DFT results

ωB97M-V//ωB97X-D3(BJ) run on gaseous Te(vinyl), name: vinyltellurium finished: Te 5p component of the MO emptied upon vertical ionization = 98 %, √⟨r²⟩ of the orbital emptied upon vertical ionization = 1.6 Å
transition-state theory on optB88-vdW//r2SCAN+rVV10 run on amorphous Si3N4 with surface densities of 4.3 NH2 and 4.3 NH per nm², reaction N-H* + MoOF4 → N-MoF4(OH)*, A = 1.16 nm², P = 10 Pa (remark: r2SCAN+rVV10 missed its lab check on sticking probabilities; a higher saddle may lie on the way; an electron probably moves on adsorption; its edge-sharing tetrahedra may be unusually reactive; one patch of a glass that a learned potential made; the saddle may be that of another motion; the slab has a lower form; with estimated vibrations) finished: log10 k_fwd (k_fwd in s⁻¹, adsorbed reactant) at 250 °C = 0.8
HSE run on unsaturated bond on a Si atom bonded to three N atoms, close to the interface of Si3N4 on the polar faces of Al0.25Ga0.75N, 5.1 Å into the amorphous Si3N4 from interface 2, the N face, (000-1), of Al0.25Ga0.75N against Si3N4, total charge 0, reaction: Si• + HF → Si-F + H (remark: one path at one site in one model; the start was held apart, and is no minimum; the path dips below its start; not checked against measurements) finished: reaction energy ΔEr (EFS − EIS) = -0.29 eV
rev-vdW-DF2//r2SCAN+rVV10 run on structurally rearranged, initially clean (001) face of monoclinic HfO2 with 0.9 oxygen atoms per square nanometer each replaced by 2 Cl, reaction O(surface) + 2 HCl(g) → 2 Cl(surface) + H2O(g), 1.05 nm² surface cell (remark: not checked against measurements) finished: integral reaction energy at this coverage, averaged from zero coverage = -2.70 eV